Within PET-OMat-S (machine-learned potential), LaPd2Ga [R-3m] is found to have a GH of 27.58 GPa, a Young's modulus E in the Hill approximation of 74.44 GPa, a stiffness matrix element C11 of 138.4 GPa, a stiffness matrix element C12 of 68.17 GPa, a stiffness matrix element C13 of 58.48 GPa and a stiffness matrix element C33 of 105.3 GPa.

Within PET-OMAD-S (machine-learned potential), monoclinic WSr2O5 [C2/c] is found to have a GH of 52.73 GPa, a Young's modulus E in the Hill approximation of 131.8 GPa, a Poisson's ratio from the Hill-averaged bulk and shear moduli of 0.249, a polycrystalline longitudinal sound velocity of 5.006 km s⁻¹, an aggregate shear-wave velocity VS of 2.892 km s⁻¹ and a Debye temperature from elastic constants of 392.4 K.

trigonal Hg4Cd4S7Se [P3m1] was studied in Stillinger-Weber (force field), where its GH equals 31.06 GPa, its Young's modulus E in the Hill approximation equals 80.14 GPa, its stiffness matrix element C11 equals 107.3 GPa, its stiffness matrix element C12 equals 43.59 GPa, its stiffness matrix element C13 equals 39.63 GPa and its stiffness matrix element C33 equals 112.2 GPa.

monoclinic Zn4CdO5 [C2/m] was studied in MACE-MPA-0 (machine-learned potential), where its GH equals 52.17 GPa, its Young's modulus E in the Hill approximation equals 140.7 GPa, its Poisson's ratio from the Hill-averaged bulk and shear moduli equals 0.349, its polycrystalline longitudinal sound velocity equals 5.687 km s⁻¹, its aggregate shear-wave velocity VS equals 2.742 km s⁻¹ and its Debye temperature from elastic constants equals 414.3 K.

Sc4As3Se [Pm-3m] was studied in SevenNet-l3i5 (machine-learned potential), where its GH equals 39.06 GPa, its Young's modulus E in the Hill approximation equals 101.5 GPa, its stiffness matrix element C11 equals 140.3 GPa, its stiffness matrix element C12 equals 56.08 GPa, its stiffness matrix element C44 equals 37.15 GPa and its Poisson's ratio from the Hill-averaged bulk and shear moduli equals 0.299.

MoAs2 [C2/m] (started as C2/m) was studied in PET-OMAD-S (machine-learned potential), where its GH equals 83.84 GPa, its Young's modulus E in the Hill approximation equals 210.7 GPa, its Poisson's ratio from the Hill-averaged bulk and shear moduli equals 0.256, its polycrystalline longitudinal sound velocity equals 5.578 km s⁻¹, its aggregate shear-wave velocity VS equals 3.192 km s⁻¹ and its Debye temperature from elastic constants equals 414.5 K.

orthorhombic TaNb2C3 [Immm] was studied in PET-MAD-S 1.6 (machine-learned potential), where its GH equals 123.8 GPa, its Young's modulus E in the Hill approximation equals 314.9 GPa, its Poisson's ratio from the Hill-averaged bulk and shear moduli equals 0.272, its polycrystalline longitudinal sound velocity equals 6.321 km s⁻¹, its aggregate shear-wave velocity VS equals 3.538 km s⁻¹ and its Debye temperature from elastic constants equals 522.9 K.

Within MACE-MPA-0 (machine-learned potential), rhombohedral Sn3Si7 [R3m] is found to have a GH of 28.68 GPa, a Young's modulus E in the Hill approximation of 76.20 GPa, a stiffness matrix element C11 of 114.3 GPa, a stiffness matrix element C12 of 53.97 GPa, a stiffness matrix element C13 of 49.36 GPa and a stiffness matrix element C33 of 132.6 GPa.

Within MACE-MPA-0 (machine-learned potential), ReSSe [F-43m] is found to have a GH of 45.03 GPa, a Young's modulus E in the Hill approximation of 117.1 GPa, a stiffness matrix element C11 of 145.7 GPa, a stiffness matrix element C12 of 73.28 GPa, a stiffness matrix element C44 of 52.10 GPa and a maximum zone-centre phonon frequency ω_max of the modelled cell of 459.1 cm⁻¹.

tetragonal CsMgRbF4 [I4mm] was studied in SevenNet-l3i5 (machine-learned potential), where its GH equals 17.16 GPa, its Young's modulus E in the Hill approximation equals 43.19 GPa, its stiffness matrix element C11 equals 65.76 GPa, its stiffness matrix element C12 equals 25.92 GPa, its stiffness matrix element C13 equals 16.85 GPa and its stiffness matrix element C33 equals 34.63 GPa.

Within MACE-MPA-0 (machine-learned potential), monoclinic Sn2LaKO6 [C2/m] is found to have a GH of 30.32 GPa, a Young's modulus E in the Hill approximation of 80.85 GPa, a Poisson's ratio from the Hill-averaged bulk and shear moduli of 0.333, a polycrystalline longitudinal sound velocity of 5.210 km s⁻¹, an aggregate shear-wave velocity VS of 2.607 km s⁻¹ and a Debye temperature from elastic constants of 326.1 K.

trigonal La2BaSe3 [P-3m1] was studied in PET-OMat-S (machine-learned potential), where its GH equals 26.82 GPa, its Young's modulus E in the Hill approximation equals 68.91 GPa, its stiffness matrix element C11 equals 87.05 GPa, its stiffness matrix element C12 equals 30.17 GPa, its stiffness matrix element C13 equals 42.11 GPa and its stiffness matrix element C33 equals 76.74 GPa.

Within Stillinger-Weber (force field), CdZn3S3Se [P3m1] is found to have a GH of 36.05 GPa, a Young's modulus E in the Hill approximation of 93.89 GPa, a stiffness matrix element C11 of 126.7 GPa, a stiffness matrix element C12 of 54.30 GPa, a stiffness matrix element C13 of 52.78 GPa and a stiffness matrix element C33 of 139.8 GPa.

cubic KCsTe [F-43m] was studied in PBEsol, where its GH equals 4.48 GPa, its Young's modulus E in the Hill approximation equals 12.03 GPa, its stiffness matrix element C11 equals 20.55 GPa, its stiffness matrix element C12 equals 8.85 GPa and its stiffness matrix element C44 equals 3.74 GPa.

Within SevenNet-l3i5+D3(BJ) (machine-learned potential), tetragonal GaBiO2S [P4mm] is found to have a GH of 36.88 GPa, a Young's modulus E in the Hill approximation of 97.63 GPa, a stiffness matrix element C11 of 154.4 GPa, a stiffness matrix element C12 of 106.9 GPa, a stiffness matrix element C13 of 52.75 GPa and a stiffness matrix element C33 of 121.8 GPa.

rhombohedral Al4Ga3Sb7 [R3m] was studied in PET-MAD-S 1.6+D3(BJ) (machine-learned potential), where its GH equals 26.86 GPa, its Young's modulus E in the Hill approximation equals 68.77 GPa, its stiffness matrix element C11 equals 94.28 GPa, its stiffness matrix element C12 equals 34.09 GPa, its stiffness matrix element C13 equals 28.04 GPa and its stiffness matrix element C33 equals 100.5 GPa.

Within PET-OMAD-S (machine-learned potential), tetragonal MoSi [P4/nmm] is found to have a GH of 129.9 GPa, a Young's modulus E in the Hill approximation of 323.0 GPa, a stiffness matrix element C11 of 309.0 GPa, a stiffness matrix element C12 of 172.7 GPa, a stiffness matrix element C13 of 134.5 GPa and a stiffness matrix element C33 of 384.2 GPa.

Within PET-OMat-S (machine-learned potential), Li3TaS4 [P-43m] is found to have a GH of 6.53 GPa, a Young's modulus E in the Hill approximation of 16.44 GPa, a stiffness matrix element C11 of 30.66 GPa, a stiffness matrix element C12 of 1.74 GPa, a stiffness matrix element C44 of 3.58 GPa and a Poisson's ratio from the Hill-averaged bulk and shear moduli of 0.259.

orthorhombic Ag4ZrY [Cmmm] was studied in PET-OMat-S (machine-learned potential), where its GH equals 30.25 GPa, its Young's modulus E in the Hill approximation equals 81.21 GPa, its Poisson's ratio from the Hill-averaged bulk and shear moduli equals 0.342, its polycrystalline longitudinal sound velocity equals 3.903 km s⁻¹, its aggregate shear-wave velocity VS equals 1.911 km s⁻¹ and its Debye temperature from elastic constants equals 233.7 K.

Within SevenNet-0 (machine-learned potential), tetragonal GaInMg5 [P4/mmm] is found to have a GH of 10.76 GPa, a Young's modulus E in the Hill approximation of 29.47 GPa, a stiffness matrix element C11 of 53.03 GPa, a stiffness matrix element C12 of 29.64 GPa, a stiffness matrix element C13 of 30.69 GPa and a stiffness matrix element C33 of 49.58 GPa.

monoclinic Ti3ZrTa4Si4 [C2/m] was studied in PET-OMat-S (machine-learned potential), where its GH equals 87.81 GPa, its Young's modulus E in the Hill approximation equals 222.7 GPa, its maximum zone-centre phonon frequency ω_max of the modelled cell equals 410.7 cm⁻¹, its energy relative to the composition-weighted average of TaTiSi and TaZrSi in their I4/mmm forms equals 9.276 meV/atom, its Poisson's ratio from the Hill-averaged bulk and shear moduli equals 0.268 and its polycrystalline longitudinal sound velocity equals 5.505 km s⁻¹.

Within PET-OMat-S (machine-learned potential), orthorhombic In9Zr2Hf [Fmmm] is found to have a GH of 37.79 GPa, a Young's modulus E in the Hill approximation of 94.29 GPa, a maximum zone-centre phonon frequency ω_max of the modelled cell of 175.4 cm⁻¹, an energy relative to the composition-weighted average of ZrIn3 and HfIn3 in their I4/mmm forms of 1.657 meV/atom, a Poisson's ratio from the Hill-averaged bulk and shear moduli of 0.248 and a polycrystalline longitudinal sound velocity of 3.651 km s⁻¹.

Within LDA, CsRb2Cl3 [P-3m1] is found to have a GH of 9.11 GPa, a Young's modulus E in the Hill approximation of 23.94 GPa, a stiffness matrix element C11 of 33.55 GPa, a stiffness matrix element C12 of 12.21 GPa and a stiffness matrix element C13 of 18.51 GPa.

Pd5Au [P4/mmm] was studied in PET-OMat-S (machine-learned potential), where its GH equals 36.16 GPa, its Young's modulus E in the Hill approximation equals 100.7 GPa, its stiffness matrix element C11 equals 223.3 GPa, its stiffness matrix element C12 equals 101.7 GPa, its stiffness matrix element C13 equals 145.5 GPa and its stiffness matrix element C33 equals 177.1 GPa.